Computed values

Task: estimate the PBE result for Ta4W6Al5 in Cmmm.
Answer: formation energy -0.1 eV per atom

Q: What does r2SCAN+rVV10 give for NaRhS2 in P6_3/mmc?
A: The formation energy is -0.9 eV per atom.

Task: estimate the r2SCAN result for Y5Tl3 in P6_3/mcm.
Answer: volume 29 Å³ per atom

Q: What does PBE give for CoB in Pnma?
A: The net magnetic moment is 0.0 μB per atom.